Calculated properties

rev-vdW-DF2 run on Ni(iPr-dad) adsorbed on Al-terminated Ni2Al3(10-11), iPr-dad: 1,4-diisopropyl-1,4-diazabutadiene finished: shortest Ni-Al distance (adsorbate Ni, surface Al) = 2.34 Å, shortest C-Al distance (adsorbate C, surface Al) = 2.24 Å, shortest N-Al distance (adsorbate N, surface Al) = 1.98 Å, maximum C–C bond distance in the adsorbate = 1.53 Å, internal Ni-N bond length of the adsorbate = 1.95 Å, longest carbon-nitrogen bond length in the adsorbate = 1.50 Å
rev-vdW-DF2 run on Ni(PF3)3 adsorbed on the (100) facet of NiAl with Al as the terminating layer (remark: some starts fell apart, so it may be short-lived) finished: shortest Ni-Al distance (adsorbate Ni, surface Al) = 2.60 Å, shortest F-Al distance (adsorbate F, surface Al) = 1.99 Å, longest nickel-phosphorus bond length in the adsorbate = 2.09 Å, longest fluorine-phosphorus bond length in the adsorbate = 1.74 Å